When a Si dangling bond (backed by three C) with added S near the interface of nitrided SiO2 on the polar faces of 4H-SiC (0.7 Å deep on the 4H-SiC side of interface 1, nitrided SiO2/Si-face 4H-SiC(0001)) is calculated with HSE06 (remark: one site in one model; a lower structure may be missing; the passivant also bonds to other atoms; its depth differs with its charge; this method missed its lab check), the (+1/0) charge transition level above the VBM of 4H-SiC is 0.67 eV.